crystal & symmetry & case & functional & remark & result \\
\hline
V2MoO6 & P42/mnm & (100) surface, 9.3 Å film & DFT-r2SCAN & - & mean density of states in a window of roughly ±0.2 eV centred on E_F 0.255 states/eV per atom; spin polarization ratio near the Fermi energy 99.94 % \\
Ba-Rh-Cu compound BaRhCu₂ & R3m & (112̄0) face, 8.6 Å film & r2SCAN+SOC & - & mean density of states in a window of roughly ±0.2 eV centred on E_F 0.503 states/eV per atom \\
Pt-Ni-Ag compound Pt₂NiAg & R3̄m & (112̄0) face, 8.2 Å film & BEEF-vdW & - & mean density of states in a window of roughly ±0.2 eV centred on E_F 1.217 states/eV per atom; spin polarization ratio near the Fermi energy -56.31 %; maximum spin magnetic moment on a single atom 0.919 μB \\
RbO₈ (rubidium oxide) & C2/m & (100) face, 10.5 Å film & TM & - & mean density of states in a window of roughly ±0.2 eV centred on E_F 0.388 states/eV per atom \\
V4ZnAlC2 & P-6m2 & (11-20) surface, 7.2 Å film & DFT-HSE06 & - & mean density of states in a window of roughly ±0.2 eV centred on E_F 0.453 states/eV per atom \\
Au8Cu & I4/mmm & (001) surface, 3.9 Å film & DFT-r2SCAN & doubtful & mean density of states in a window of roughly ±0.2 eV centred on E_F 0.310 states/eV per atom \\
Co-Pt-Ni-Al compound CoPtNi₂Al₄ & P4mm & - & PBEsol+SOC & - & mean density of states in a window of roughly ±0.2 eV centred on E_F 0.426 states/eV per atom; maximum spin magnetic moment on a single atom 0.440 μB; largest single-atom μ_orb (magnitude) 0.019 μB \\
Ru3Ir2NiAl2 & - & (110) film, about 8 Å thick (on the ordered crystal's own axes) & DFT-PBEsol & - & mean density of states in a window of roughly ±0.2 eV centred on E_F 1.035 states/eV per atom \\
NiSeS & R3̄m & two-dimensional structure, 1 layer & OFR2 & - & mean density of states in a window of roughly ±0.2 eV centred on E_F 0.433 states/eV per atom \\
L21 ZrNi₂Ga & - & (110) face, 4.3 Å film & DFT-r2SCAN & - & mean density of states in a window of roughly ±0.2 eV centred on E_F 0.934 states/eV per atom \\
Zr4CuGa & P4/mcc & (101) surface, 8.1 Å film & r2SCAN+rVV10 & - & mean density of states in a window of roughly ±0.2 eV centred on E_F 1.003 states/eV per atom \\
Ni₂ZrGe₂ (nickel zirconium germanide) & P4/nmm & - & r2SCAN+rVV10 & - & mean density of states in a window of roughly ±0.2 eV centred on E_F 0.454 states/eV per atom \\
Sc-Fe-Al compound Sc₄FeAl₃ & P4/mmm & (110) face, 6.8 Å film & DFT-PBEsol & - & mean density of states in a window of roughly ±0.2 eV centred on E_F 1.053 states/eV per atom \\
Ni-Cu-Ga compound Ni₃Cu₂Ga & P3̄m1 & - & DFT (LDA) & - & mean density of states in a window of roughly ±0.2 eV centred on E_F 0.496 states/eV per atom \\
Ca3NiIn3Ge2 & P-62m & (10-10) surface, 12.6 Å film & DFT-r2SCAN & - & mean density of states in a window of roughly ±0.2 eV centred on E_F 0.514 states/eV per atom \\
Pd-Au-Ag compound PdAuAg₄ & C2/m & - & DFT-PBEsol & - & mean density of states in a window of roughly ±0.2 eV centred on E_F 0.273 states/eV per atom \\
V-Sn compound VSn₂ & - & (0001)-oriented slab, about 7 Å thick, with Pb for the outermost Sn & WC & doubtful & mean density of states in a window of roughly ±0.2 eV centred on E_F 0.918 states/eV per atom; spin polarization ratio near the Fermi energy 12.49 % \\
HfCoSi (hafnium cobalt silicide) & I4/mmm & - & DFT-PBEsol & - & mean density of states in a window of roughly ±0.2 eV centred on E_F 0.626 states/eV per atom; isotropic shear modulus μ (Hill approximation) 113.3 GPa; modulus of elasticity (Hill average) 282.6 GPa; elastic stiffness coefficient c11 293.1 GPa; elastic stiffness coefficient c12 142.2 GPa; elastic stiffness coefficient c13 111.8 GPa \\
PtNiF₂ (platinum nickel fluoride) & R3̄m & - & optB86b-vdW & - & mean density of states in a window of roughly ±0.2 eV centred on E_F 0.588 states/eV per atom; mean Fermi speed 3.556 10⁵ m/s; spin polarization ratio near the Fermi energy 0.90 %; maximum spin magnetic moment on a single atom 1.611 μB \\
PtN2 & - & (001) film, about 12 Å thick, with P for the outermost N & DFT-PBEsol & - & mean density of states in a window of roughly ±0.2 eV centred on E_F 0.349 states/eV per atom \\
ZrNi₅B₂ (zirconium nickel boride) & Immm & (100) face, 6.7 Å film & DFT-PBEsol & - & mean density of states in a window of roughly ±0.2 eV centred on E_F 0.583 states/eV per atom \\
Mo-Al compound MoAl & - & (100)-oriented slab, about 8 Å thick, with Si for the outermost Al & DFT-PBEsol & - & mean density of states in a window of roughly ±0.2 eV centred on E_F 0.762 states/eV per atom \\
silver & - & - & DFT-PBEsol & - & mean density of states in a window of roughly ±0.2 eV centred on E_F 0.262 states/eV per atom; mean Fermi speed 14.17 10⁵ m/s \\
Cs₂TaBr₆ (cesium tantalum bromide) & P3̄m1 & (0001) face, 18.8 Å film & DFT-HSE06 & - & mean density of states in a window of roughly ±0.2 eV centred on E_F 0.898 states/eV per atom \\